Computed values

Within rev-vdW-DF2, the reaction HCOOH* → CHOH* + O* on Mo(110) precovered with 4.5 N(CH3)2 per nm² (1.12 nm² cell) (remark: the layer rearranges into a higher form than its reference, and a lower one may exist) is found to have a O-C distance in the transition state (breaking bond) of 1.76 Å, a magnitude of the transition state's imaginary frequency (rigid slab) of 272 cm-1, a net Bader charge on the adsorbate in the transition state of -1.08 e and a zero-point correction to the forward barrier of -0.03 eV.
the dissociation of adsorbed CO₂ into adsorbed CO and O on Rh(100) was studied in rev-vdW-DF2, where its O-C distance in the transition state (breaking bond) equals 1.75 Å, its magnitude of the transition state's imaginary frequency (rigid slab) equals 437 cm-1, its net Bader charge on the adsorbate in the transition state equals -0.82 e and its zero-point correction to the forward barrier equals -0.05 eV.